First-principles data

hexagonal MnB2 (No. 191), Ga(Mn), 1 of 8 replaced | PBEsol (remark: not the ground state) | unit-cell parameter a: 2.973 Å | c lattice constant: 2.958 Å | mean dopant-site bond length (CN = 12): 2.284 Å | volume change per atom: 2.936 %
CrAlF6 (R-3), (11-20) surface, 5.0 Å film | HSE06 | computed band gap: 4.3 eV
CaSb (R3m), P substituting for Sb (site 2 of 2), 1 in 16 | HSE06 | computed energy gap between occupied and unoccupied states: 0.102 eV
tetragonal CuInSiTe4 (No. 82) | B3PW91 | computed maximum gap around the Fermi energy: 2.235 eV | computed energy gap between occupied and unoccupied states: 2.235 eV
Au2Ag8In (C2/m), (110) surface, 7.9 Å film | TM (remark: doubtful) | mean density of states in a window of roughly ±0.2 eV centred on E_F: 0.351 states/eV per atom
triclinic MnTa2F12 (No. 2), 2D slab, number of layers: 1 | HSE06 (remark: doubtful: it includes the strain energy of another functional's geometry) | enthalpy of formation: -3.3 eV per atom
CaRh2B2 (Fddd), (010) surface, 9.2 Å film | HSE06 | computed band gap: 0.0 eV
monoclinic GaAl2PSb2 (No. 8) | PBEsol (remark: without LO-TO splitting) | highest Γ-point phonon frequency: 405 cm⁻¹